First-principles data

## TlI-type AgCl
DFT-PBE results
formation enthalpy: -0.41 eV atom⁻¹
lab value: AgCl (Fm-3m): formation enthalpy -127 kJ/mol (298.15 K)

## Sr2ScMnO5F [Pmmm]
DFT-PBE results
remark: not the ground state; doubtful: it includes the strain energy of another functional's geometry
formation enthalpy: -2.80 eV atom⁻¹

## Cr2AlNbSe6 [R3]
DFT-PBEsol results
formation enthalpy: -0.61 eV atom⁻¹

## Al3PAs2 [P3m1, no. 156]
PET-OMat-S (machine-learned potential) results
formation enthalpy: -0.52 eV atom⁻¹

## WReS2Te2 [P-6m2, no. 187]
MS2 results
remark: doubtful: it includes the strain energy of another functional's geometry
formation enthalpy: -0.29 eV atom⁻¹

## Li2TaSbO6 [R-3]
DFT-r2SCAN results
formation enthalpy: -2.38 eV atom⁻¹

## Ga2AlP2As [Imm2, no. 44]
PET-OMat-S (machine-learned potential) results
formation enthalpy: -0.45 eV atom⁻¹

## YGa3Al2N6 [P3m1, no. 156]
DFT-r2SCAN results
formation enthalpy: -1.02 eV atom⁻¹

## Pb2SbVO6 [Pmm2, no. 25]
DFT-PBE results
formation enthalpy: -1.41 eV atom⁻¹

## WMoS2Se2 [Pm, no. 6]
DFT-r2SCAN results
remark: doubtful: it includes the strain energy of another functional's geometry
formation enthalpy: -0.79 eV atom⁻¹

## O3-type NaCrS2 [R-3m, no. 166]
DFT-PBE results
formation enthalpy: -0.95 eV atom⁻¹

## Pb2ZrSnO6 [Pmm2, no. 25]
DFT (LDA) results
formation enthalpy: -2.28 eV atom⁻¹

## AlBP2 [P3m1, no. 156]
PBE+D3 results
formation enthalpy: -0.29 eV atom⁻¹

## Ni5Al3 [Cmmm, no. 65]
DFT-PBE results
formation enthalpy: -0.58 eV atom⁻¹

## LiPt2InF8 [I422, no. 97]
DFT-PBE results
formation enthalpy: -1.71 eV atom⁻¹

## TaLuS2 [P-6m2]
PET-OMAD-S (machine-learned potential) results
formation enthalpy: -1.03 eV atom⁻¹

## ErCo9Si2 [I4_1/amd, no. 141]
DFT-PBE results
formation enthalpy: -0.32 eV atom⁻¹

## Zn6S5Se [P3m1, no. 156]
PW91 results
formation enthalpy: -0.89 eV atom⁻¹

## InSn [P6_3/mmc, no. 194]
DFT-PBEsol results
formation enthalpy: 0.07 eV atom⁻¹

## Sc2GaAl2P5 [Imm2, no. 44]
DFT-PBE results
remark: doubtful: it includes the strain energy of another functional's geometry
formation enthalpy: -0.69 eV atom⁻¹

## YScInN3 [C2/m]
DFT-PBEsol results
remark: doubtful: it includes the strain energy of another functional's geometry
formation enthalpy: -1.21 eV atom⁻¹

## In4AlAs5 [R3m, no. 160]
vdW-DF-C09 results
remark: doubtful: it includes the strain energy of another functional's geometry
formation enthalpy: -0.22 eV atom⁻¹

## SrAg2Si2 [I4/mmm, no. 139]
PBE+D3(BJ) results
remark: doubtful: it includes the strain energy of another functional's geometry
formation enthalpy: -0.32 eV atom⁻¹

## CdIn2SiO6 [P-6m2]
optB88-vdW results
remark: doubtful: it includes the strain energy of another functional's geometry
formation enthalpy: -1.70 eV atom⁻¹

## Al2AsSb [R3m, no. 160]
PET-OMat-S (machine-learned potential) results
formation enthalpy: -0.28 eV atom⁻¹

## AgAuS [Cmcm, no. 63]
PBEsol+D3 results
formation enthalpy: 0.04 eV atom⁻¹

## monoclinic InTaO4
DFT (LDA) results
remark: doubtful: it includes the strain energy of another functional's geometry
formation enthalpy: -2.70 eV atom⁻¹

## B27 FeB, ferromagnetic
DFT-r2SCAN results
remark: doubtful: it includes the strain energy of another functional's geometry
formation enthalpy: -0.23 eV atom⁻¹
lab value: FeB (Pnma): formation enthalpy -0.3686 eV/atom (298 K)

## Pb3Zn2S3Se2 [R3m, no. 160]
revTPSS results
remark: doubtful: it includes the strain energy of another functional's geometry
formation enthalpy: -0.41 eV atom⁻¹

## BaSrF4 [R-3m, no. 166]
PW91 results
formation enthalpy: -3.92 eV atom⁻¹

## Ga2CO [R-3m]
DFT-PBE results
formation enthalpy: -0.11 eV atom⁻¹

## Sc2Fe4Nb2Si7 [I4/mmm]
DFT-PBE results
formation enthalpy: -0.67 eV atom⁻¹